Task: estimate the LAK on r2SCAN geometries result for F-43m ZnSe containing 6.9×10²⁰ cm⁻³ of I_Se defects (3.12% of Se sites) (neutral dopants arranged periodically, fixed undoped r2SCAN cell, without spin-orbit interaction) (remark: not checked against measurements).
Answer: Fermi-surface band velocity as a fraction of the undoped band's, corrected for folding by the dopant superlattice 0.99, spectral weight of the unfolded band at the Fermi surface 96 %, I character of the band at the Fermi surface 1.1 % and projected weight of the undoped band on the atom to be replaced, at the Fermi surface 1.7 %

Q: What does GGA-PBEsol give for tetragonal (P42/nmc) HfO2 with uncompensated vacancies on 3.12% of the O sites (clamped to the polar phase's (111) plane at 0% biaxial strain, in its own lowest orientation, Hf32O62 cell) (remark: the same calculation in r2SCAN+rVV10 missed its lab check)?
A: The energy referenced to the polar Pca21 film is 68.3 meV per formula unit.

Task: estimate the PBE0-D3(BJ)//ωB97X-D3(BJ) result for the gas-phase proton-transfer reaction Ta(NH<sub>2</sub>)Cl<sub>4</sub> + NH<sub>3</sub> → Ta(NH<sub>2</sub>)<sub>2</sub>Cl<sub>3</sub> + HCl (remark: the same calculation in ωB97M-V missed its lab check on transition metals' reaction enthalpies).
Answer: Δ<sub>r</sub>H(298 K) 47.2 kJ mol⁻¹

Task: estimate the r2SCAN+rVV10 result for a metal-ferroelectric-metal stack of (111)-oriented Pca2_1 Hf<sub>0.5</sub>Zr<sub>0.5</sub>O<sub>2</sub> and Pt(111) electrodes at zero bias (6 cation planes thick, ordered alloy, fcc Pt strained to fit the film, abrupt single-domain model, polarization counted from cubic fluorite, with Ta in place of all the outermost cations and 1/2 O added for each outermost cation at its top interface, polarized away from the top interface) (remark: not checked against measurements; an electrode reconstructed; an electrode reconstructed in the reference capacitor).
Answer: electron barrier shift ΔΦ<sub>e</sub> at the upper interface (nonstoichiometric minus stoichiometric) -0.63 eV